Within r2SCAN, Ti4W (P21/m) is found to have a nearest neighbours (Ti–W) of 2.56 Å and a nearest neighbours (Ti–Ti) of 2.73 Å.
La₂Ir₄InGe₃ (P-4m2) was studied in r2SCAN, where its absorption of a small sphere in water (400 to 700 nm) equals 15 μm²/μm³ and its absorption of a small sphere in water (700 to 1350 nm) equals 5.7 μm²/μm³.
Within r2SCAN, Hf₃Co₆P₅ (Pmmn) is found to have an energy of formation of -0.89 eV/atom.
Within r2SCAN+U+rVV10 shifted to the HSE06 gap, V₃SIBr₆ (Cm) is found to have a calculated onset above band gap of 0.10 eV, an onset of direct absorption at 10 per μm of 2.38 eV, a direct absorption at 589 nm of 0.00 per μm and an efficiency of an ideal solar cell 0.5 μm thick by direct absorption of 18.4 %.
CaBiS₂Cl (C2/m) was studied in r2SCAN shifted to the HSE06 gap+SOC, where its calculated onset above band gap equals 0.33 eV, its onset of direct absorption at 10 per μm equals 2.84 eV, its direct absorption at 589 nm equals 0.00 per μm and its efficiency of an ideal solar cell 0.5 μm thick by direct absorption equals 9.5 %.
Within r2SCAN, PtIn₅ (P2₁/m) is found to have a calculated band gap with spin-orbit coupling of 0.00 eV.
Within r2SCAN, LaFe₄Al₈ (I4/mmm) is found to have a field gradient Vzz (La) of 10.7 ×10²¹ V/m², a field gradient's asymmetry (La) of 0.14, a quadrupole coupling size (La) of 53.3 MHz, a highest NQR line (La) of 11.4 MHz, a field gradient Vzz (Fe) of -3.40 ×10²¹ V/m² and a field gradient's asymmetry (Fe) of 0.61.
Within r2SCAN, Ba₂Mg₄Zn₃Ga (P-4m2) is found to have a states at the Fermi level of 0.56 per eV per atom.